{"formula": "electron-induced heterolytic cleavage CoHF → CoH⁺ + F⁻ in the gas phase", "xc": "CCSD(T)//ωB97X-D3(BJ)", "remark": "not checked against measurements", "0 K thermochemical threshold energy [eV]": 9.74}
{"formula": "gas-phase dissociative electron attachment e⁻ + Rh(acac)(cod) → Rh(cod)⁻ + acac", "case": "acac: acetylacetonato, cod: 1,5-cyclooctadiene", "xc": "r2SCAN-D4//ωB97X-D3(BJ)", "remark": "not checked against measurements; a ground state's spin is unsure", "0 K thermochemical threshold energy [eV]": 4.32}
{"formula": "the gas-phase ion-pair formation e⁻ + HfHF3 → HfHF2⁺ + F⁻ + e⁻", "xc": "r2SCAN-D4//ωB97X-D3(BJ)", "remark": "not checked against measurements", "0 K thermochemical threshold energy [eV]": 11.54}
{"formula": "the gas-phase dissociative ionization e⁻ + SnH2(OH2) → SnH2⁺ (as loosely held pieces) + H2O + 2 e⁻", "xc": "r2SCAN-D4//ωB97X-D3(BJ)", "remark": "not checked against measurements", "0 K thermochemical threshold energy [eV]": 8.36}
{"formula": "gas-phase dissociative electron attachment e⁻ + AlMe2(NCO) → AlMe(NCO) + CH3⁻", "xc": "B2GP-PLYP-D3(BJ)//ωB97X-D3(BJ)", "remark": "not checked against measurements", "0 K thermochemical threshold energy [eV]": 3.55}
{"formula": "gas-phase dissociative ionization e⁻ + WOCl4(PMe3) → WCl4(PMe3)⁺ + O + 2 e⁻", "xc": "PBE0-D3(BJ)//ωB97X-D3(BJ)", "remark": "not checked against measurements", "0 K thermochemical threshold energy [eV]": 12.64}
{"formula": "gas-phase DEA reaction CHF=CF + e⁻ → C2F2 + H⁻", "case": "parent molecule: 1,2-difluorovinyl radical", "xc": "PBE0-D3(BJ)//ωB97X-D3(BJ)", "remark": "not checked against measurements", "0 K thermochemical threshold energy [eV]": 2.21}
{"formula": "Cl⁺ fragment ion production via e⁻ + WCl5(NCO) → WCl4(NCO) + Cl⁺ + 2e⁻ in the gas phase", "xc": "B2GP-PLYP-D3(BJ)//ωB97X-D3(BJ)", "remark": "not checked against measurements", "0 K thermochemical threshold energy [eV]": 15.33}
{"formula": "electron attachment to an isolated Mo(PF3)4 molecule with dissociation into neutral Mo(PF3)3 and the PF3⁻ anion", "xc": "r2SCAN-D4//ωB97X-D3(BJ)", "remark": "not checked against measurements", "0 K thermochemical threshold energy [eV]": 1.73}
{"formula": "gas-phase EI fragmentation SiH2(NH2) + e⁻ → [SiH(NH2)]⁺ + H + 2e⁻", "xc": "r2SCAN-D4//ωB97X-D3(BJ)", "remark": "not checked against measurements", "0 K thermochemical threshold energy [eV]": 10.63}
{"formula": "gas-phase dissociative ionization e⁻ + BMe(OH2) → BMe + H2O⁺ + 2 e⁻", "xc": "PBE0-D3(BJ)//ωB97X-D3(BJ)", "remark": "not checked against measurements", "0 K thermochemical threshold energy [eV]": 12.63}
{"formula": "the gas-phase dissociative electron attachment e⁻ + SnHEt2 → SnHEt + C2H5⁻", "xc": "B2GP-PLYP-D3(BJ)//ωB97X-D3(BJ)", "remark": "not checked against measurements", "0 K thermochemical threshold energy [eV]": 1.83}
{"formula": "gas-phase dissociative ionization e⁻ + GaCp → Ga⁺ + Cp + 2 e⁻", "xc": "r2SCAN-D4//ωB97X-D3(BJ)", "remark": "not checked against measurements", "0 K thermochemical threshold energy [eV]": 9.74}
{"formula": "reaction Pt(CO)4(g) + e⁻ → Pt(CO)3(g) + CO⁺(g) + 2e⁻", "xc": "r2SCAN-D4//ωB97X-D3(BJ)", "remark": "not checked against measurements", "0 K thermochemical threshold energy [eV]": 14.65}
{"formula": "the gas-phase ion-pair formation e⁻ + CBr → C⁺ + Br⁻ + e⁻", "xc": "r2SCAN-D4//ωB97X-D3(BJ)", "remark": "not checked against measurements", "0 K thermochemical threshold energy [eV]": 11.93}
{"formula": "gas-phase dissociative electron attachment e⁻ + SH(OEt) → SH + OEt⁻", "xc": "CCSD(T)//ωB97X-D3(BJ)", "remark": "not checked against measurements", "0 K thermochemical threshold energy [eV]": 0.89}